Calculated properties

Formula  Symmetry  Case  Theory  Remark  Result
rhombohedral perovskite LaCuO<sub>3</sub>  -  -  AM05  -  density of states N(E) averaged over approximately E<sub>F</sub> ± 0.2 eV 0.283 states/eV per atom
SrPd<sub>2</sub>Si<sub>2</sub> (strontium palladium silicide)  P4/nmm, #129  -  HSEsol  -  density of states N(E) averaged over approximately E<sub>F</sub> ± 0.2 eV 0.359 states/eV per atom
OsRuRh8  P2/m  -3% biaxial strain in the (100) plane  LDA  doubtful: the average over energy may be far from the value at the Fermi level itself, and can even change the other way  density of states N(E) averaged over approximately E<sub>F</sub> ± 0.2 eV 1.111 states/eV per atom
Pu-Rh-In compound Pu<sub>2</sub>Rh<sub>2</sub>In  P4/mbm, #127  +2.4% axial strain in the [100] direction  TM  -  density of states N(E) averaged over approximately E<sub>F</sub> ± 0.2 eV 2.116 states/eV per atom; spin polarization around the Fermi energy 77.07 %; largest atomic spin magnetic moment 4.927 μ_B
Mg-Sn-Al compound Mg<sub>6</sub>SnAl  P4/mmm, #123  biaxially strained by +1.5% in the (100) plane  LDA (VWN)  -  density of states N(E) averaged over approximately E<sub>F</sub> ± 0.2 eV 0.426 states/eV per atom
V-Sn compound V<sub>2</sub>Sn  Cmcm, #63  lattice fixed to that of V<sub>2</sub>Al  LDA  -  density of states N(E) averaged over approximately E<sub>F</sub> ± 0.2 eV 0.606 states/eV per atom
Fe-Ni compound Fe<sub>3</sub>Ni  P2/m, #10  -  HSE06  -  density of states N(E) averaged over approximately E<sub>F</sub> ± 0.2 eV 0.311 states/eV per atom; spin polarization around the Fermi energy -36.98 %; largest atomic spin magnetic moment 2.907 μ_B
HfV2C  Cmcm  -  r2SCAN  -  density of states N(E) averaged over approximately E<sub>F</sub> ± 0.2 eV 0.649 states/eV per atom
L10 AuCu  P4/mmm, #123  -4.5% biaxial strain in (100), no Poisson relaxation  r2SCAN  -  density of states N(E) averaged over approximately E<sub>F</sub> ± 0.2 eV 0.265 states/eV per atom; average band velocity magnitude at E<sub>F</sub> 11.92 10⁵ m/s; strain-induced change in total energy 71.66 meV/atom; avg. in-plane stress (+ = tension) -19.49 GPa
VMo<sub>5</sub>Si<sub>2</sub> (vanadium molybdenum silicide)  P-4m2, #115  lattice fixed to that of VMo<sub>5</sub>Ge<sub>2</sub>  r2SCAN+rVV10  -  density of states N(E) averaged over approximately E<sub>F</sub> ± 0.2 eV 0.488 states/eV per atom
Ni2AuAl4  R-3m  -  r2SCAN+rVV10  -  density of states N(E) averaged over approximately E<sub>F</sub> ± 0.2 eV 0.419 states/eV per atom
Y-Sc-In compound YScIn<sub>6</sub>  P4/mmm, #123  -  r2SCAN  -  density of states N(E) averaged over approximately E<sub>F</sub> ± 0.2 eV 0.429 states/eV per atom